Calculated properties

According to r2SCAN+rVV10, the band of the Hf-O stretch of OH bonded to Hf (mixed with the Ti-O stretch of O bonded to C, Hf and Ti; Hf-O stretch of O bonded to Hf and Ti; 2 modes per cell) at the reacting site after the step Hf-O-H* + Ti(OMe)4 → Hf-O-Ti(OMe)3* + MeOH (earlier: HfCl4 binds at O-H and loses Cl as HCl, then H2O replaces the grafted group's Cl with OH, releasing HCl (three times)) on hydroxylated (101) face of α-cristobalite SiO2 with 4.9 OH nm⁻² present as single silanols (cell area 1.6 nm²) (remark: such values missed their lab check in r2SCAN+rVV10; the product may have lower forms; less sure, as it couples to atoms that were held) has an ω_harm (lowest mode of the band) of 524 1/cm and a harmonic vibrational frequency of the band's highest mode of 545 1/cm.

According to r2SCAN+rVV10, the band of the bend of GeH bonded to Ge and two Si (mixed with the wag of AsH2 bonded to Ge; 2 modes per cell) at the reacting site after the step AsH3(g) → AsH2* + H* (at two bonded surface atoms (bare Ge and bare Ge)) on otherwise hydrogen-covered silicon (110) face (cell area 1.3 nm²) (remark: the product may have lower forms) has an ω_harm (lowest mode of the band) of 576 1/cm and a harmonic vibrational frequency of the band's highest mode of 581 1/cm.

At the r2SCAN+rVV10 level, the band of the antisymmetric C-H stretch of CH3 bonded to Si (the higher in wavenumber of 2 such; 2 modes per cell) at the reacting site after the step SiMe3(NMe2) → SiMe3* + NMe2* on clean β-Si3N4(0001) slab (cell area 1.5 nm²) (remark: such values missed their lab check in r2SCAN+rVV10; the product may have lower forms) shows an ω_harm (lowest mode of the band) of 3183 1/cm and a harmonic vibrational frequency of the band's highest mode of 3197 1/cm.

At the r2SCAN+rVV10 level, the band of the Ga-O stretch of OH bonded to Ga and In (2 modes per cell) at the reacting site after the step O-GaMe2* + H2O → O-GaMe(OH)* + CH4 (earlier: GaMe3 binds at O-H and loses Me as CH4) on amorphous InGaZnO4 with 6.9 OH per nm² (1.2 nm² cell) (remark: such values missed their lab check in r2SCAN+rVV10; one small patch, and a learned potential made the glass; the product may have lower forms) shows an ω_harm (lowest mode of the band) of 524 1/cm and a harmonic vibrational frequency of the band's highest mode of 550 1/cm.

According to r2SCAN+rVV10, the band of the O-H stretch of hydrogen-bonded OH bonded to two Al and Hf (2 modes per cell) at the reacting site before the step O-H* + O-Hf(OH)3* → (O)2Hf(OH)2* + H2O (earlier: HfCl4 binds at O-H and loses Cl as HCl, then H2O replaces the grafted group's Cl with OH, releasing HCl (three times)) on hydroxyl-covered (0001) face of alpha-Al2O3 with 15.3 bridged OH groups/nm² (cell area 1.4 nm²) (remark: such values missed their lab check in r2SCAN+rVV10) has an ω_harm (lowest mode of the band) of 3440 1/cm and a harmonic vibrational frequency of the band's highest mode of 3448 1/cm.